First-principles data

According to r²SCAN, PrCuSn2 (space group Cmcm) has a density of 7.68 g/cm³, an energy above competing phases of 24 meV/atom and a states at Fermi level of 0.19 per eV per atom.

According to r²SCAN, the Zr3S(010) surface (space group #63) has a surface energy of 1.39 J/m2.